1. the reaction Ru(acac)2(CO)2* → Ru(acac)(CO)2* + acac* on Ru(10-15) precovered with 4.1 CH3 per nm², 1.69 nm² cell, acac: acetylacetonate: rev-vdW-DF2 (remark: DFT didn't follow the whole path) Ru-O distance in the transition state (breaking bond) 2.26 Å, magnitude of the transition state's imaginary frequency (rigid slab) 50 cm-1, net Bader charge on the adsorbate in the transition state -1.49 e, zero-point correction to the forward barrier -0.02 eV
2. reaction Ru(acac)* → Ru* + acac* on Al/Ru-terminated RuAl(110), acac: acetylacetonate: rev-vdW-DF2 Ru-O distance in the transition state (breaking bond) 2.77 Å, magnitude of the transition state's imaginary frequency (rigid slab) 99 cm-1, net Bader charge on the adsorbate in the transition state -2.26 e, zero-point correction to the forward barrier -0.02 eV